DFT results

At the PBEsol level, a gold atom occupying a tin lattice site (AuSn) in D019 Ni3Sn (1 of 6 replaced) shows a mean density of states in a window of roughly ±0.4 eV centred on E_F of 1.187 states/eV per atom.
At the r2SCAN+D3(BJ) level, a neutral missing selenium atom (VSe) (site 6 of 8) in Ta2Sn3S2Se8 (P3m1) (45 atoms per supercell) shows a mean density of states in a window of roughly ±0.4 eV centred on E_F of 0.307 states/eV per atom.